## Rb₂V₃O₈ (P4bm, #100)
r²SCAN+U results
enthalpy of formation: -2.45 eV/atom

## Ni₃Zr₈N₈S₈ (R-3m, #166)
r2SCAN meta-GGA results
atomic volume: 14.9 Å³ per atom

## Hf₃TaNi₄InSn₃ (P-4m2, #115)
r2SCAN meta-GGA results
magnetic moment: 0.00 Bohr magnetons per atom

## Li₃GdI₆ (C2/m, #12)
r2SCAN meta-GGA results
atomic volume: 34.8 Å³ per atom

## Ta₃Co₂Au₃ (P4/mmm, #123)
r2SCAN meta-GGA results
largest atom-resolved magnetic moment: 1.58 μB
magnetization: 0.00 T
absolute spin polarisation at the Fermi level: 0.00 %
energy of the lowest non-ferromagnetic order relative to the ferromagnetic state: -30 meV per magnetic atom

## Li2Ga2C3 (P-3m1)
r²SCAN+rVV10 results
enthalpy of formation: -0.16 eV/atom

## Hf₂TiAl (I4/mmm, #139)
r2SCAN meta-GGA results
remark: the magnetic order is undecided
magnetic moment: 0.00 Bohr magnetons per atom

## ordered Hg₀.₅Cd₀.₂₅Zn₀.₂₅S (P2, #3)
r2SCAN meta-GGA results
enthalpy of formation: -0.54 eV/atom